First-principles data

ScPtGa (Pnma, No. 62) by LAK (remark: not checked against measurements) → ρ₀λ product along a (constant mean free path approximation) 9.78 ×10⁻¹⁶ Ω m², ρ₀λ product along b (constant mean free path approximation) 13.8 ×10⁻¹⁶ Ω m², ρ₀λ product along c (constant mean free path approximation) 22.9 ×10⁻¹⁶ Ω m², orientation-averaged ρ₀λ figure of merit in the constant-mean-free-path approximation 13.7 ×10⁻¹⁶ Ω m²
LuCu2 (Imma) by DFT-r2SCAN (remark: not checked against measurements) → ρ₀λ product along a (constant mean free path approximation) 8.17 ×10⁻¹⁶ Ω m², ρ₀λ product along b (constant mean free path approximation) 14.6 ×10⁻¹⁶ Ω m², ρ₀λ product along c (constant mean free path approximation) 15.1 ×10⁻¹⁶ Ω m², orientation-averaged ρ₀λ figure of merit in the constant-mean-free-path approximation 11.7 ×10⁻¹⁶ Ω m²
α-tungsten monoboride by r2SCAN + SOC (remark: not checked against measurements) → ρ₀λ product along a (constant mean free path approximation) 9.63 ×10⁻¹⁶ Ω m², ρ₀λ product along c (constant mean free path approximation) 14.7 ×10⁻¹⁶ Ω m², orientation-averaged ρ₀λ figure of merit in the constant-mean-free-path approximation 10.9 ×10⁻¹⁶ Ω m²